InAl$_2$N$_3$ (Cm), +2.4% biaxial strain in the (010) plane by DFT-PBE -> mean atomic volume 13 Å^3/atom
In$_3$Sb$_3$SeTe$_8$ (Cm), +1.6% biaxial strain in the (001) plane by PET-OMat-S+D3(BJ) (machine-learned potential) -> total energy per atom referenced to zero strain 2.529 meV/atom, mean in-plane stress (negative in compression) 0.812 GPa
Cd$_3$SSe$_2$ (Imm2) by SevenNet-0 (machine-learned potential) -> mean atomic volume 29 Å^3/atom
Ga2Al4PAs5 (P3m1) by GFN1-xTB (tight binding) (remark: without LO-TO splitting) -> maximum zone-center phonon frequency (no LO-TO splitting) 417 cm⁻¹